{"formula": "Sn2AuCuMg2", "sg": "#115", "xc": "PBE", "remark": "doubtful", "energy of mixing ΔE_mix (reference states: MgCuSn and MgAuSn, both in space group F-43m) [meV atom⁻¹]": -3.251}
{"formula": "Sn4Au3CuMg4", "sg": "#215", "xc": "PBE", "remark": "doubtful", "energy of mixing ΔE_mix (reference states: MgCuSn and MgAuSn, both in space group F-43m) [meV atom⁻¹]": -3.531}